Computed values

r2SCAN+U with the gap of HSE06, with independent particles run on Ba3HfTa2Se9 [P6_3/mmc, hexagonal], gap: HSE06, wavelength: 248, period: 100, width: 30, height: 150 finished: film refractive index at 248 nm = 2.36, film k at 248 nm = 1.37
r2SCAN, with independent particles run on Al3Te5 [P2_1, monoclinic], gap: own, wavelength: 248, period: 100, width: 30, height: 150 finished: film refractive index at 248 nm = 2.49, film k at 248 nm = 2.17
r2SCAN+rVV10, with independent particles run on La4RuN5 [Immm, orthorhombic], gap: HSE06, wavelength: 248, period: 100, width: 30, height: 150 finished: film refractive index at 248 nm = 2.56, film k at 248 nm = 1.20
r2SCAN, with independent particles run on CaPt6O8 [Pm-3, cubic], gap: HSE06, wavelength: 248, period: 100, width: 30, height: 150 finished: film refractive index at 248 nm = 1.94, film k at 248 nm = 1.46
r2SCAN with the gap of HSE06, with independent particles run on Pb6TiO8 [P21/c], gap: HSE06, wavelength: 248, period: 100, width: 30, height: 150 finished: film refractive index at 248 nm = 2.75, film k at 248 nm = 1.71
r2SCAN with the gap of HSE06, with independent particles run on Li14Mg4Cd2ZnSi7Te28 [I-4, tetragonal], gap: HSE06, wavelength: 248, period: 100, width: 30, height: 150 finished: film refractive index at 248 nm = 2.78, film k at 248 nm = 1.60
PBEsol, with independent particles run on MgNb2N3 [P63/mcm], gap: HSE06, wavelength: 248, period: 100, width: 30, height: 150 finished: film refractive index at 248 nm = 2.85, film k at 248 nm = 1.64
r2SCAN+U, with independent particles run on CaCu3Ti4O12 [Im-3], gap: own, wavelength: 248, period: 100, width: 30, height: 150 finished: film refractive index at 248 nm = 1.99, film k at 248 nm = 1.56